First-principles data

r2SCAN gives a Zn atom (neighbours O at 1.87, 1.93 and 1.95 Å; nearest metal Zn at 2.69 Å; 4.74 Å from the defect) at an O vacancy holding one H (charge 0; as H on metal; the missing O was bonded to 1 In and 2 Zn; nearest metals Zn at 1.8 Å, Zn at 1.9 Å, In at 2.7 Å, Zn at 3.2 Å and Zn at 3.7 Å) in amorphous indium zinc oxide with an atomic In:Zn ratio of 1:1 (remark: not checked against measurements; a learned potential made the glass; the isotropic part lacks core polarization; this form is never the stable one in HSE06) a ⁶⁷Zn isotropic hyperfine parameter A_iso of -2.5 MHz, a principal ⁶⁷Zn hyperfine coupling constant of smallest magnitude of -7.6 MHz, an intermediate-magnitude principal value of the ⁶⁷Zn hyperfine tensor of -8.1 MHz and a principal ⁶⁷Zn hyperfine coupling constant of largest magnitude of 8.2 MHz.